formula & symmetry & theory & average volume per atom [Å³/atom] \\
\hline
SnSiO$_4$ & I4$_1$md, #109 & rigid-ion Morse (force field) & 10.2 \\
Cs2MnCl6 & Fm-3m & r²SCAN & 30.2 \\
UCuSb2 & P4/nmm & GGA-PBEsol & 21.4 \\
Al$_2$CoY & Cmcm, #63 & MACE-MPA-0 (machine-learned potential) & 17.7 \\
PdCr$_3$ & Pm$\bar{3}$n, #223 & GGA-PBEsol & 12.1 \\
GaIn$_3$Se$_4$Te$_4$ & P1, #1 & r²SCAN & 30.7 \\
ZrGe2N4 & I-42d & GGA-PBEsol & 11.6 \\
Na$_2$CN$_2$ & C2/m, #12 & MACE-MPA-0 (machine-learned potential) & 13.9 \\